{"compound": "Ru", "space_group": "P6₃/mmc, hexagonal", "system": "Cu-N pair (Cu on Ru's site and interstitial N), 96-site supercell, pair separation 4.46 Å, 1 common host neighbor, N coordinated by 6 Ru", "method": "DFT-r2SCAN", "nearest N–Ru separation [Å]": 1.96}